Calculated properties

Zn3SeTe2 (C222), +0.75% biaxial strain in the (001) plane | HSE06 hybrid DFT | longest distance from Zn to its first shell of neighbours 2.693 Å | strain normal to the (001) plane -0.630 %
AuCuZn2 (Pmmn) | r2SCAN meta-GGA | longest distance from Zn to its first shell of neighbours 2.797 Å
Hf4Pt4Zn3Cd (P-1), (010) plane strained biaxially by +2.4% | r2SCAN meta-GGA | longest distance from Zn to its first shell of neighbours 3.360 Å | strain normal to the (010) plane -1.898 %
ZnV2O6 (C2), -1% uniaxial strain parallel to [100] | DFT (PBEsol) | longest distance from Zn to its first shell of neighbours 1.979 Å | mean transverse strain -0.042 %